Crystal	Space group	Functional	Result
RhPd	P3m1	r2SCAN meta-GGA	minimum Rh–Rh interatomic distance 2.63 Å; minimum Pd–Pd interatomic distance 2.72 Å
As2 La6 Sb3 Te1	C2/m	r2SCAN+rVV10	first-neighbor distance r(La–As) 3.10 Å; first-neighbor distance r(La–Sb) 3.16 Å; first-neighbor distance r(La–Te) 3.24 Å
Cu2 Li14 S9	P-3	r2SCAN meta-GGA	first-neighbor distance r(Cu–S) 2.30 Å; first-neighbor distance r(Li–S) 2.42 Å
In3 La2 Pd4	Cmce	r2SCAN meta-GGA	first-neighbor distance r(Pd–In) 2.72 Å; first-neighbor distance r(La–Pd) 2.93 Å
Al2 Cu1 La3 O9	P-3m1	r2SCAN meta-GGA	first-neighbor distance r(Al–O) 1.88 Å; first-neighbor distance r(Cu–O) 1.95 Å; first-neighbor distance r(La–O) 2.67 Å
Ga2 O7 Pb1 Sb2	R32	r2SCAN meta-GGA	first-neighbor distance r(Ga–O) 1.80 Å; first-neighbor distance r(Sb–O) 1.97 Å; first-neighbor distance r(Pb–O) 2.61 Å
La2IrInC	P4/mmm	r2SCAN meta-GGA	first-neighbor distance r(Ir–C) 1.94 Å; first-neighbor distance r(La–C) 2.75 Å; first-neighbor distance r(La–In) 3.37 Å
Cu3 Pt2 Sr1	P6/mmm	r2SCAN meta-GGA	first-neighbor distance r(Pt–Cu) 2.58 Å; first-neighbor distance r(Sr–Pt) 3.07 Å